Al(C2H5)3Cl* → Al(C2H5)2Cl* + C2H5* on Al-terminated NiAl(100); rev-vdW-DF2; breaking Al-C bond distance at the TS: 2.78 Å; abs(ν_imag) at the TS, rigid slab: 68 cm⁻¹; net Bader charge of the adsorbate at the transition state: -1.03 e; change in forward activation energy on including zero-point energy: -0.02 eV
the reaction NiCp2* → Ni(Cp)* + (Cp)* on Ni/Si-terminated NiSi(111) precovered with 5.2 CH3 per nm², 1.54 nm² cell; rev-vdW-DF2 (remark: this method missed its lab check on clean surfaces' barriers; a lower path, on which other bonds change too, may exist; DFT didn't follow the whole path; the saddle is mainly another motion than the bond's breaking); activation energy from the adsorbed reactant: 1.79 eV; transition-state energy relative to the gas-phase reactant: 1.25 eV
sinoite (Si2N2O), Al-B pair (Al_Si–B_Si), charge 0, spin 1, about C1 symmetry, nucleus: Al with 1 O at 1.70 Å and 3 N at 1.81 to 1.93 Å, part of the defect, 1.93 Å from the atom with the most spin; PBEsol on HSE06 geometries (remark: the isotropic part lacks core polarization); isotropic hyperfine parameter a for ²⁷Al: -10.5 MHz; ²⁷Al anisotropic hyperfine constant b (A∥ = a + 2b): 0.29 MHz
Al7BN8 (Cm, no. 8), Fe interstitial (Fe_i), alloy with an ordered atomic arrangement; HSE06 (remark: a lower state may be missing; less sure for a partly filled d or f shell; a charge may not be stable; the host's gap may be too narrow; this method missed its lab check); acceptor level (0/-1) above E_v: 4.14 eV; acceptor level (0/-1) below E_c: 0.91 eV; double acceptor level (-1/-2) above E_v: 4.31 eV; double acceptor level (-1/-2) below E_c: 0.73 eV
Al(N(CH3)2)(acac) adsorbed on Al/Cu-terminated θ-CuAl2(101), acac: acetylacetonate; RPBE//rev-vdW-DF2 (remark: the same calculation in rev-vdW-DF2 missed its lab check); energy of formation from Al(s), CH4(g), H2O(g), NH3(g) and H2(g): 6.71 eV
A-La2O3, Si-vacancy pair (Si_La–V_O), charge +1, at a 4-fold site of O, C1 but nearly Cs symmetry, local vibrational mode: the highest of 3; r²SCAN (remark: its lab check passed, but had no case like this); isotopic shift Δν in the harmonic approximation (³⁰Si relative to ²⁸Si at the Si atom of the defect): -9.2 cm⁻¹
clean Ge(001)-2×1, reaction SnH4(g) → SnH3* + H* (dissociative adsorption; SnH3 goes to the Sn atom and H to the Ge atom) at the two atoms of one dimer (bare Ge and bare Sn), 2.56 nm² cell; r²SCAN+rVV10 (remark: this method missed its lab check on barriers; one fragment hasn't reached its own site); activation energy with respect to the adsorbed reactant: 0.19 eV; transition-state energy relative to the separated reactants: -0.40 eV; maximum uphill energy along the reaction pathway, from any state to any later one: 0.19 eV
amorphous indium gallium oxide with an atomic In:Ga ratio of 1:2, Ga atom (bonded to 4 O; 3.38 Å from the defect) at an O vacancy (charge 0; the missing O was bonded to 3 Ga; nearest metals Ga at 1.5 Å, Ga at 1.5 Å, Ga at 2.4 Å, Ga at 3.0 Å and Ga at 3.0 Å); r²SCAN (remark: not checked against measurements; a learned potential made the glass; with the core hole its sign may differ); initial-state Ga 1s core-level binding energy shift relative to the Ga average in the defect-free film: -0.07 eV; initial-state Ga 1s core-level shift (CLS) from the same atom's binding energy in the pristine structure: 0.12 eV
the reaction AlH(CH3)2I* → AlH(CH3)2* + I* on Al/Cu-terminated η2-CuAl(001) (axes b < c < a); rev-vdW-DF2 (remark: this method puts whole depositions too far uphill); ΔE_rxn (species adsorbed separately): -0.24 eV
rhombohedral BaTiO3 (R3m), Br on O's site; DD-RSH-CAM (remark: this method missed its lab check); donor level (+1/0) above E_v: 4.29 eV; donor level (+1/0) below E_c: 0.90 eV
BF3 adsorbed on bare bixbyite In2O3(111), coverage 0.56 per nm², intact; r²SCAN+rVV10; d_min(F_ads-In_surf): 2.19 Å; d_min(B_ads-O_surf): 1.46 Å; largest B-F bond length change, adsorbed minus free molecule: 0.234 Å
wurtzite AlN (P63mc, no. 186), C-vacancy pair (C_N–V_Al), overall spin moment 1 μB when the defect charge is -1, 0 μB when it is -2; DD-r²SCAN (remark: one charge is never the lowest (negative U); a lower electronic state was found; the carrier changes its orbital on the way; such barriers missed their lab check, and real ones can be far lower); Marcus-theory energy barrier to hole capture, initial charge -2: 1.66 eV
a single O adatom on Au(111); r²SCAN+rVV10; nearest-neighbor Au distance at the lowest-energy site: 2.12 Å; elevation above the unadsorbed surface's outermost atom at the energetically lowest site: 1.07 Å; net atomic charge from Bader analysis at the most stable site: -0.83 e; unsigned Hirshfeld spin moment of the adatom in its ground-state adsorption site: 0.00 Bohr magnetons; E(hcp) − E(fcc): 0.284 eV
wurtzite GaN with Sr on 8.33% of the cation sites and Zr on 8.33% of the cation sites, stress-free, one quasi-random Ga40Sr4Zr4N48 cell; r²SCAN (remark: not checked against measurements); k_t^2: 2.1 %
gaseous InMe2(iPr-amd)⁺, doublet, cation of: (N,N'-diisopropylacetamidinato)dimethylindium; ωB97X-D3(BJ); center–ligand internuclear distance R(In–C): 2.112 Å; center–ligand internuclear distance R(In–N): 2.354 Å; C-In-C bond angle: 149 degrees; bond angle ∠(C–In–N): 104 degrees; N-In-N bond angle: 55 degrees
O vacancy near the amorphous ZrO2/amorphous Al2O3 interface, interface 1, depth 4.1 Å into a-Al2O3, first shell of 3 Al, Fermi energy at the a-ZrO2 VBM, molecular O2 as reference; HISS (remark: one site in one model; includes a wider rearrangement of the stack; not converged with the cell's size; not checked against measurements); defect formation energy E_f for q = +1: 2.27 eV; defect formation energy E_f for q = 0: 7.28 eV
γ-InSe (R3m) doped with Zn on 6.25% of the In sites (1.1×10²¹ cm⁻³), bulk van der Waals crystal, ordered neutral dopants on the site next to 3 Se and 1 In in the layer's lower half along z, lattice fixed at undoped-host r2SCAN+rVV10 values, 3m site, without spin-orbit coupling; TASK on r²SCAN+rVV10 geometries (remark: the same calculation in HSE06 missed its lab check; another form is close in energy, and other methods may prefer it); shift of the absorption edge to higher energy: 0.600 eV
O diffusion along the Σ3 (111)[1-10] symmetric tilt grain boundary in bcc W; r²SCAN (remark: this method missed its lab check); O interstitial migration barrier along [1-10]: 1.56 eV; O interstitial migration barrier along [11-2]: 1.56 eV
HfC (Fm-3m, no. 225), vacancy-mediated migration of Al, replacing hafnium, with a hafnium-site vacancy as its partner; r²SCAN (remark: not checked against measurements; a lower path may be missing; activation energies built on it missed their lab check); migration energy for three-dimensional diffusion: 5.02 eV; E_saddle,max (solute hops) − E_min (solute–vacancy pair): 3.54 eV
near-interfacial oxygen vacancy in the Al2SiO5/GaN(0001) system, 0.8 Å into the amorphous Al2SiO5 from interface 1, the Ga face, (0001), of GaN against Al2SiO5, total charge 0, reaction: the O vacancy + H2 → 2 H on its cations; r²SCAN+rVV10 (remark: one path at one site in one model; the reactants have a lower arrangement; not checked against measurements); ΔE‡ (forward): 0.38 eV; ΔE_rxn: -0.79 eV
single Mn adatom on monolayer WSe2 under 1.5% of biaxial tension; r²SCAN+rVV10; nearest-neighbor Se distance at the lowest-energy site: 2.63 Å; elevation above the unadsorbed surface's outermost atom at the energetically lowest site: 1.72 Å; net atomic charge from Bader analysis at the most stable site: 0.63 e; unsigned Hirshfeld spin moment of the adatom in its ground-state adsorption site: 5.24 Bohr magnetons
amorphous indium zinc oxide with an atomic In:Zn ratio of 1:1, O atom (bonded to 1 In and 3 Zn at 1.95 to 2.13 Å), non-defective cell, melt-quench realization 7; LAK on r²SCAN geometries (remark: such values missed their lab check; a learned potential made the glass); ¹⁷O quadrupolar coupling constant C_Q: 2.08 MHz
orthorhombic antipolar HfO2 (space group No. 61, Pbca) containing yttrium on 9.38% and vanadium on 9.38% of its cation sites, unstressed, disorder represented by a single Hf26Y3V3O64 quasirandom cell; r²SCAN (remark: not checked against measurements); shortest axis of the pseudocubic unit cell: 5.002 Å; median of the three pseudocubic lattice parameters: 5.069 Å; maximum pseudocubic lattice parameter: 5.226 Å
TS3 (Si(OH)3-OSiH3 + H3PO4, Si–O cleavage path, SiO2 cluster model, aq.), 1 further explicit water, etchant at 1 mol/L, associative path; at this point: Si-O breaks; ωB97M-V/SMD//B3LYP-D4; Si–O(leaving group) Wiberg bond index: 0.16; intrinsic atomic orbital (IAO) charge on the Si center: 1.91 e; intrinsic atomic orbital (IAO) charge of the departing oxygen: -0.87 e
the reactant complex of the gas-phase insertion IrCl3 + SiF2 → Ir(SiClF2)Cl2, triplet; ωB97X-D3(BJ); length of the Ir–Cl bond that is cleaved in the reaction: 2.25 Å; bond order (Mayer) of the Ir–Cl bond broken on going from reactants to products: 0.93; separation of the iridium and silicon atoms between which the reaction forms a bond: 2.16 Å; Ir-Si MBO (bond formed on reaction): 1.40; separation of the silicon and chlorine atoms between which the reaction forms a bond: 3.17 Å; Si-Cl MBO (bond formed on reaction): 0.11
Sc/H co-substituted polar orthorhombic Hf0.5Zr0.5O2, Sc at 3.12% of the cation sublattice and H at 1.56% of the anion sublattice, σ = 0, Zr16Hf15ScO63H SQS (one configuration), lowest path found for P reversal of 32 f.u., no constraint on the path; r²SCAN+rVV10 (remark: not checked against measurements); polarization switching barrier: 53.8 meV per formula unit
reactant complex of the gas-phase ligand exchange Rh(hfac)(CO)2 + AlCl3 → RhCl(CO)2 + Al(hfac)Cl2, singlet; hfac: hexafluoroacetylacetonate; ωB97X-D3(BJ); ΔS with respect to the free reactants at 298 K and 1 bar: -170.1 J/(mol K); Σq_Hirshfeld (atoms of reactant 1): 0.31 e
bare monoclinic HfO2(-111), C atom (bonded to 3 H and Pt; one of 2 alike) of intact adsorbed Pt(MeCp)Me3, coverage 0.76 per nm²; r²SCAN ΔSCF on r²SCAN+rVV10 geometries (remark: its lab check passed, but had no case like this); BE(C 1s) relative to E_vac of the surface prior to adsorption (single-line experimental calibration): 289.29 eV
molecular N2 trapped interstitially in an amorphous In/Ga/Zn oxide, In:Ga:Zn = 3:1:1, averaged over sites lining the voids; r²SCAN + transition-state theory (remark: a learned potential made the glass; not checked against measurements; a lower hop is often missed; one hop doesn't show how mobile it is); common logarithm of the N2 jump rate over the lowest barrier, per second, 100 °C, charge state 0: -17.7; common logarithm of the N2 jump rate over the lowest barrier, per second, 250 °C, charge state 0: -9.1; common logarithm of the N2 jump rate over the lowest barrier, per second, 400 °C, charge state 0: -4.4
gaseous AlH(vinyl), name: hydrido(vinyl)aluminium; binary-encounter-Bethe (BEB) theory on G0W0 levels//ωB97X-D3(BJ) (remark: not checked against measurements); total EI cross section (50 eV): 9.30 Å²; total EI cross section (70 eV): 9.35 Å²; total EI cross section (100 eV): 8.71 Å²; total EI cross section (200 eV): 6.51 Å²; total EI cross section (500 eV): 3.65 Å²; total EI cross section (1000 eV): 2.17 Å²
dissociation of adsorbed SiHCl3 into SiCl3* and H* on Si-terminated MoSi2(112) (tetragonal phase) bearing 4.0 N(CH3)2 per nm², 1.24 nm² of surface per periodic cell; harmonic transition-state theory on RPBE//rev-vdW-DF2 (remark: the barrier may be too low, as DFT didn't follow the whole path; may be too fast, as any rise to the separated fragments isn't counted; the reactant is unbound in this method, so this means little); log10(k_1/s⁻¹), forward step, T = 200 °C: -2.1; log10(k_1/s⁻¹), forward step, T = 300 °C: 0.4; log10(k_1/s⁻¹), forward step, T = 400 °C: 2.2
2 added F at a regular Ge-Ge bond near the nitridated GeO2/Ge(001) interface, depth in Ge = 1.1 Å, relative to interface 2; HSE06 (remark: one site in one model; includes a wider rearrangement of the stack; not checked against measurements); E_b relative to 2 free F atoms (positive if bound), at fixed charge q = +2: 7.47 eV